Computed values

| Compound | Space group | System | Theory | Remark | Ionisation energy ΔE$_D$ of the lanthanum donor [eV] | Distance of the deepest charge transition level from the closer band edge [eV] |
|---|---|---|---|---|---|---|
| Ba$_3$SnO | #194 | lanthanum replacing barium | a hydrogen-like model (on r2SCAN+rVV10's band mass) | a hydrogen-like estimate | 0.00 | 0.00 |